DFT results

Formula & Space group & Method & Remark & Energy of mixing from Ga3AlSb4 and In3AlSb4 in the Cm structure [meV/atom] \\
\hline
ordered In$_{0.5}$Ga$_{0.25}$Al$_{0.25}$Sb & Cm, #8 & HSE03 & doubtful: it includes the strain energy of another functional's geometry & 4.049 \\